Calculated properties

Within DFT-r2SCAN, a (001)-oriented surface of Co2GeSi (P21, No. 4) (thickness t = 9.1 Å) (remark: doubtful: it includes the strain energy of another functional's geometry) is found to have a surface energy σ of 2.03 J/m2.

Within LDA (VWN), a (111)-oriented surface of L12 Pd3Fe (thickness t = 6.6 Å) (remark: doubtful: it includes the strain energy of another functional's geometry) is found to have a surface energy σ of 1.97 J/m2.